Simulation summary

Ge_Se in free-standing monolayer InSe
functional: rev-vdW-DF2
preferred charge state when the Fermi level lies at the middle of the band gap: 0.00 e

substitutional defect Sb_Mo in an unsupported 2H-MoTe2 sheet one monolayer thick
functional: dielectric-dependent range-separated hybrid r2SCAN
preferred charge state when the Fermi level lies at the middle of the band gap: 0.00 e
most positive stable charge state: 1 e
lower limit of the stable charge-state range: -1 e

adatom of Au on free-standing monolayer MoS2 (2H) under 2% biaxial compression
functional: r2SCAN+rVV10
preferred charge state when the Fermi level lies at the middle of the band gap: 0.00 e

N-site CH3 substitutional in a freestanding hexagonal BN sheet
functional: dielectric-dependent range-separated hybrid r2SCAN
preferred charge state when the Fermi level lies at the middle of the band gap: 0.00 e
most positive stable charge state: 2 e
lower limit of the stable charge-state range: -2 e